{"compound": "Rb4Mg3H10", "space_group": "Cmce, no. 64", "system": "hydrogen vacancy (V(H)), site 8f at 0 0.24 0.36", "method": "r²SCAN with HSE06 band edges", "zero-phonon line for hole capture in charge state 0 [eV]": 2.71, "lattice reorganization energy λ (h⁺ capture, initial q = 0) [eV]": 0.92, "average vibrational quantum for hole capture by a center of charge 0 [meV]": 91, "classical barrier ΔEb for non-radiative hole capture in the 0 charge state [eV]": 0.87, "Eem (radiative h⁺ capture, initial charge 0) [eV]": 1.79, "emission FWHM at 300 K for hole capture in charge state 0 [eV]": 0.70}
{"compound": "AgIn2AsTe2", "space_group": "I-4m2, no. 119", "system": "(100) facet, top layer AgIn2AsTe2, then AgIn2AsTe2, from the bulk band edges", "method": "r²SCAN+rVV10", "ionisation energy [eV]": 4.93}
{"compound": "BaAl(BO3)F2", "space_group": "P-62c", "system": "neutral Al vacancy, Al-rich", "method": "DFT-r2SCAN", "E_form [eV]": 12.85}
{"compound": "Sc3InS", "space_group": "Pnma, no. 62", "system": "(001) facet, top layer a half-occupied layer of In, then Sc", "method": "DFT-r2SCAN", "electron work function [eV]": 3.53}
{"compound": "MgZnSe2", "space_group": "Pmn2_1, no. 31", "system": "neutral selenium vacancy (V(Se)), site 2a at 0 0.38 0.26, Se-rich", "method": "r²SCAN+rVV10", "unrelaxed defect formation energy [eV]": 4.72, "total moment difference (final − initial) [μB]": 0.0}
{"compound": "In2TeSe", "space_group": "P-6m2", "system": "Se vacancy, in the growth that favours it most", "method": "r²SCAN+rVV10 with HSE06 band edges", "formation energy (EF = Eg/2) [eV]": 1.60}
{"compound": "Ga2AlSb3", "space_group": "I-4m2, no. 119", "system": "gallium vacancy (V(Ga)), in the growth that favours it most", "method": "r²SCAN+rVV10 with HSE06 band edges", "E_form at the VBM (q = +1) [eV]": 2.69, "E_form at the VBM (q = 0) [eV]": 2.40, "E_form at the VBM (q = -1) [eV]": 2.41, "E_form at the VBM (q = -2) [eV]": 2.81, "E_form at the VBM (q = -3) [eV]": 3.48}
{"compound": "Ti6PdSb", "space_group": "Pm-3, no. 200", "system": "(111) facet, top layer a half-occupied layer of Sb, then 3 Ti", "method": "DFT-r2SCAN", "direction-averaged surface stress (tensile positive) [N/m]": 1.4}
{"compound": "orthorhombic tungsten semicarbide", "system": "(010) facet, top layer W2C, then W2C", "method": "DFT-r2SCAN", "surface energy per unit area [J/m²]": 3.50}
{"compound": "wurtz-stannite Ag2CdGeS4", "system": "fluorine substituting for sulfur (F(S)), site 2a at 0 0.38 0.87, in the growth that favours it most", "method": "r²SCAN with HSE06 band edges", "E_form at the VBM (q = +1) [eV]": -0.01, "E_form at the VBM (q = -1) [eV]": 2.63}
{"compound": "Cd0.875Ti0.125S", "space_group": "P6_3mc, no. 186", "system": "statistically disordered mixed crystal", "method": "r²SCAN+rVV10", "average Cd–S nearest-neighbor distance [Å]": 2.54, "average Ti–S nearest-neighbor distance [Å]": 2.46}
{"compound": "4H-silicon carbide", "system": "arsenic–phosphorus complex (As(Si)–P(Si))", "method": "DFT-HSE06", "Eb (> 0 is attractive) for EF at the VBM [eV]": -0.46, "Eb (> 0 is attractive) for EF at midgap [eV]": -0.46, "Eb (> 0 is attractive) for EF at the CBM [eV]": 0.19, "Eb (> 0 is attractive) for neutral pair from neutral constituents [eV]": 0.19}
{"compound": "Al2Si2O7", "space_group": "C2/c, no. 15", "system": "aluminum vacancy (V(Al))", "method": "r²SCAN with HSE06 band edges", "number of singly occupied orbitals in the -2 charge state": 1, "number of singly occupied orbitals in the -3 charge state": 0.00}
{"compound": "Bi6GeTe10", "space_group": "R-3m, no. 166", "system": "(0001) facet, top layer Te, then Bi, Te, Bi, Te, Te, Bi, Te and Ge", "method": "r²SCAN+rVV10", "cleavage energy [meV Å⁻²]": 19.7, "direction-averaged surface stress (tensile positive) [N/m]": 0.2}
{"compound": "LaSiP3", "space_group": "P21/c", "system": "interstitial H", "method": "DFT-HSE06", "trap level Et − Ev (1+/1−) [eV]": 0.99, "trap depth Ec − Et (1+/1−) [eV]": 0.28}
{"compound": "wurtzite aluminum nitride", "system": "calcium–lithium complex (Ca(Al)–Li(Al))", "method": "PBE0", "remark": "the host may rearrange around Ca_Al–Li_Al(+1)", "trap level Et − Ev (1+/0) [eV]": 0.97}
{"compound": "zinc silicate", "space_group": "I-42d, no. 122", "system": "oxygen vacancy (V(O)), in the growth that favours it most", "method": "r²SCAN with HSE06 band edges", "remark": "further charges may be stable", "formation energy (EF = Eg/2) [eV]": 1.11}
{"compound": "bismuth niobate", "space_group": "Pnna, no. 52", "system": "paired Bi-on-Nb and Nb-on-Bi antisites, charge: 0", "method": "DFT-r2SCAN", "energy required to interchange two atoms on nearby lattice sites [eV]": 2.06}
{"compound": "Sr0.381Ba0.619TiO3", "space_group": "Pm-3m, no. 221", "system": "statistically disordered mixed crystal", "method": "DFT-r2SCAN", "remark": "The cell didn't keep the structure that is given, since the atoms of one kind of site moved 0.11 Å together, so its values are those of a distorted form", "mixing energy [meV atom⁻¹]": -0.4, "regular-solution interaction parameter [eV per shared site]": -0.009, "crystallographic density Dx [g/cm³]": 5.64, "(V − V_Vegard)/V_Vegard [%]": 1.4}
{"compound": "Mn2Ge", "space_group": "P63/mmc", "system": "(11-20) surface, ending in Mn2Ge over Mn2Ge", "method": "DFT-r2SCAN", "outward relaxation of surface Ge atoms relative to the slab center [Å]": 0.18}
{"compound": "MgInGaF6", "space_group": "P312, no. 149", "system": "(2-1-14) facet, top layer MgInGaF6, then MgInGaF6", "method": "DFT-r2SCAN", "theoretical Eg(surface) [eV]": 4.14}
{"compound": "Ba2Cu2Cd2S5", "space_group": "C2/m, no. 12", "system": "cadmium on the barium site (Cd(Ba))", "method": "r²SCAN with HSE06 band edges", "emission FWHM at 300 K for hole capture in charge state -1 [eV]": 0.42}
{"compound": "Cu2Hg0.5Fe0.5SiS4", "space_group": "Pmn2_1, no. 31", "system": "statistically disordered mixed crystal", "method": "DFT-HSE06", "theoretical E_gap [eV]": 2.13}
{"compound": "CaC2", "space_group": "I4/mmm", "system": "self-trapped electron", "method": "DFT-r2SCAN", "remark": "no self-trapped carrier was found", "polaron binding energy [eV]": 0.00}